DFT results

r²SCAN gives Cu2InGaO4 [No. 12] a smallest first-neighbour distance of gallium of 1.980 angstrom and a longest Ga–X distance (X = first-shell neighbor) of 2.035 angstrom.
r²SCAN gives WHf2ZrS5Se3 [Pm] (remark: doubtful: it includes the strain energy of another functional's geometry) an E_form of -1.24 eV atom⁻¹.
PBEsol predicts that MgZnIn4O8 [No. 216] has an electron effective mass m* of 0.20 m₀.
HSE06@PBE predicts that Cd3S3O10 [No. 4] (lattice fixed to that of Cd3Se3O10) has a calculated electronic band gap of 4.58 eV.